SOGGA predicts that neutral Cu on the Zn site (site 1 of 3) in tetragonal AlZn4Cu3Y2 (#115) (40 atoms per supercell, pure elements as reference) (remark: doubtful: it includes the strain energy of another functional's geometry) has an E_f of 0.46 eV.
DFT-r2SCAN gives the (001) surface of Ga2Al (P4/mmm) (12.2 Å film) a vacuum work function of 4.46 eV.
DFT-r2SCAN gives hexagonal Al3ZnLa3Si2 (#189) an average volume per atom of 22.5 A^3/atom.
DFT (LDA) gives the (100) surface of SrMgHfPt2 (I-4m2) (8.7 Å film) a D(E) averaged from about 0.2 eV below to about 0.2 eV above E_F of 0.765 states/eV per atom.
DFT-PBEsol gives a neutral O interstitial in cubic Ca6GeO8 (#225) (30 atoms per supercell, pure elements as reference) an E_f of 0.42 eV.
SCAN+rVV10 gives substitutional Zn on the Cu site in orthorhombic copper germanium sulphide (Cu2GeS3) (#44) (1/10 substitution) (remark: doubtful: it includes the strain energy of another functional's geometry) an energy of substitution of -0.37 eV.
MGGAC gives the tetragonal Pt5Fe4Nb (1 0 1) surface (#123) (10.8 Å thick layer) a net spin moment of 1.48 μ_B/atom.
DFT-PBEsol gives LaRh2B2N (I4/mmm) a bulk modulus K of 217 GPa.
DFT-PBEsol gives neutral W on the Mo site in a sheet of Mo2WO8 (33 atoms per supercell, pure elements as reference) an E_f of -0.08 eV.
DFT (LDA) gives tetragonal MoTa2 (#129) (remark: doubtful: it includes the strain energy of another functional's geometry) an enthalpy of formation of -0.06 eV/atom.
DFT-r2SCAN gives tetragonal HfGeSe4 (#88) an average volume per atom of 22.7 A^3/atom.
DFT (LDA) predicts that the trigonal Al4GaFe7 (10-10) surface (#164) (10.5 Å thick layer) has a vacuum work function of 4.30 eV.